| formula | system | theory | remark | result |
|---|---|---|---|---|
| amorphous SiO2 with 4.1 OH per nm² | reaction [C4H9O3P]H* + Hf(MeCp)2Me(OMe) → [C4H9O3P]Hf(MeCp)2(OMe)* + CH4 (Hf(MeCp)2Me(OMe) = methoxo(methyl)bis(methylcyclopentadienyl)hafnium) at a full inhibitor layer of butylphosphonic acid (bound by BuPO3H2 + OH* → PC4H10O3* + H2O; 3.4 per nm²), 1.45 nm² cell, gas at 10 Pa | transition-state theory on r2SCAN+rVV10 | not checked against measurements; from a constrained structure, not a true saddle; one patch of a glass that a learned potential made; the slab has a lower form; the top may be a constrained point on the way into the layer; with estimated vibrations | activation energy for reaction out of the adsorbed state from the Arrhenius equation at 250 °C 1.41 eV; log10 A (s⁻¹), reaction from the adsorbed state, 250 °C 11.2; log10 of the surface reaction rate constant relative to the adsorbed state, k in s⁻¹, T = 250 °C -2.4; log10 of the reactive sticking coefficient at 250 °C -13.6 |
| OH-terminated amorphous TiO₂ (4.1 OH nm⁻²) | reaction O-H* + MoOF4 → O-MoOF3* + HF, supercell area 1.46 nm², p_gas = 10 Pa | transition-state theory on optB88-vdW//r2SCAN+rVV10 | r2SCAN+rVV10 missed its lab check on sticking probabilities; one patch of a glass that a learned potential made | activation energy for reaction out of the adsorbed state from the Arrhenius equation at 250 °C 0.51 eV; log10 of the surface reaction rate constant relative to the adsorbed state, k in s⁻¹, T = 250 °C 7.7; log10 k_r (reverse reaction, k_r in s⁻¹) at 250 °C 11.3; log10 of the reactive sticking coefficient at 250 °C -0.1 |
| Ru (0001), bare | reaction Ru(chd)(CO)3 → C9H7O3Ru* + H* (by C-H scission; Ru(chd)(CO)3 = tricarbonyl(1,3-cyclohexadiene)ruthenium) at a full inhibitor layer of acetylacetone (enol) (bound by Hacac → C5H7O2* + ½ H2; 2.5 per nm²), less one molecule per cell,, supercell area 1.57 nm², p_gas = 10 Pa | transition-state theory on r2SCAN+rVV10 | not checked against measurements; with estimated vibrations | activation energy for reaction out of the adsorbed state from the Arrhenius equation at 250 °C 1.33 eV; log10 A (s⁻¹), reaction from the adsorbed state, 250 °C 13.1; log10 of the surface reaction rate constant relative to the adsorbed state, k in s⁻¹, T = 250 °C 0.3; log10 k_r (reverse reaction, k_r in s⁻¹) at 250 °C 4.6; log10 of the reactive sticking coefficient at 250 °C 0.0 |
| Mo (110), bare | reaction MoOF4 → MoOF3* + F* at a full inhibitor layer of acetylacetone (enol) (bound by Hacac → C5H7O2* + ½ H2; 3.3 per nm²), supercell area 1.54 nm², p_gas = 10 Pa | transition-state theory on r2SCAN+rVV10 | not checked against measurements; each molecule is taken to wait as the bound ion; from a constrained structure, not a true saddle; other bonds change too; the adsorbed precursor is ionized, so this holds only at about one per cell; the top may be a constrained point on the way into the layer; with estimated vibrations | activation energy for reaction out of the adsorbed state from the Arrhenius equation at 400 °C 1.44 eV; log10 A (s⁻¹), reaction from the adsorbed state, 400 °C 12.3; log10 of the surface reaction rate constant relative to the adsorbed state, k in s⁻¹, T = 400 °C 1.5; log10 of forward reaction events per site per second at 400 °C, disregarding the reverse reaction -1.1 |
| Cu (111), bare | reaction HfCl4 → HfCl3* + Cl* at a full inhibitor layer of benzotriazole (bound by benzotriazole → C6H4N3* + ½ H2; 4.7 per nm²), less one molecule per cell,, supercell area 1.48 nm², p_gas = 10 Pa | transition-state theory on rev-vdW-DF2//r2SCAN+rVV10 | not checked against measurements; the inhibitors move aside, over an unknown barrier; with estimated vibrations | activation energy for reaction out of the adsorbed state from the Arrhenius equation at 250 °C 1.27 eV; log10 of the surface reaction rate constant relative to the adsorbed state, k in s⁻¹, T = 250 °C 0.9; log10 k_r (reverse reaction, k_r in s⁻¹) at 250 °C 10.6; log10 of forward reaction events per site per second at 250 °C, disregarding the reverse reaction -2.1 |
| amorphous HfO2 with 6.7 OH per nm² | reaction O-H* + APTES → O-Si(OEt)2(C3H8N)* + EtOH (APTES = (3-aminopropyl)triethoxysilane), 1.19 nm² cell, gas at 10 Pa | transition-state theory on HSE06-D3(BJ)//r2SCAN+rVV10 | r2SCAN+rVV10 missed its lab check on sticking probabilities; one patch of a glass that a learned potential made; with estimated vibrations | activation energy for reaction out of the adsorbed state from the Arrhenius equation at 250 °C 0.93 eV; log10 of the surface reaction rate constant relative to the adsorbed state, k in s⁻¹, T = 250 °C 2.8; log10 k_r (reverse reaction, k_r in s⁻¹) at 250 °C 0.9; log10 of the reactive sticking coefficient at 250 °C 0.0 |
| Si(100)-(2×1), with one H on each dimer atom | reaction Si-H* + Hf(MeCp)2Me(OMe) → Si-Hf(MeCp)2(OMe)* + CH4 (Hf(MeCp)2Me(OMe) = methoxo(methyl)bis(methylcyclopentadienyl)hafnium), 1.18 nm² cell, gas at 10 Pa | transition-state theory on rev-vdW-DF2//r2SCAN+rVV10 | this method missed its lab check on sticking probabilities; with estimated vibrations | activation energy for reaction out of the adsorbed state from the Arrhenius equation at 250 °C 1.29 eV; log10 of the surface reaction rate constant relative to the adsorbed state, k in s⁻¹, T = 250 °C 0.8; log10 k_r (reverse reaction, k_r in s⁻¹) at 250 °C 1.4; log10 of the reactive sticking coefficient at 250 °C -12.5 |
| Co (0001), bare | reaction [C6H5N]H* + MoO2Cl2 → [C6H5N]MoO2Cl* + HCl at a full inhibitor layer of aniline (bound by aniline → C6H6N* + ½ H2; 2.0 per nm²), supercell area 1.47 nm², p_gas = 10 Pa | transition-state theory on rev-vdW-DF2//r2SCAN+rVV10 | not checked against measurements; from a constrained structure, not a true saddle; with estimated vibrations | activation energy for reaction out of the adsorbed state from the Arrhenius equation at 400 °C 0.76 eV; log10 of the surface reaction rate constant relative to the adsorbed state, k in s⁻¹, T = 400 °C 7.5; log10 k_r (reverse reaction, k_r in s⁻¹) at 400 °C 6.0; log10 of the reactive sticking coefficient at 400 °C -0.6 |